formula & symmetry & system & method & result \\
\hline
BeZn2STe2 & P63mc & -1.5% biaxial strain in the (11-20) plane & HSE06 & lattice constant a 4.019 Å; lattice constant c 19.69 Å; density 5.083 g/cm³; mean distance to the nearest neighbour 2.358 Å; shortest distance from Te to its first shell of neighbours 2.461 Å; longest distance from Te to its first shell of neighbours 2.621 Å \\
ordered Sn$_{0.5}$Ge$_{0.5}$O$_2$ & Cmmm & +3% (001) biaxial strain & r²SCAN & lattice constant a 6.630 Å; lattice constant b 6.747 Å; lattice constant c 2.995 Å; density 6.329 g/cm³; mean distance to the nearest neighbour 1.953 Å; shortest distance from Ge to its first shell of neighbours 1.935 Å \\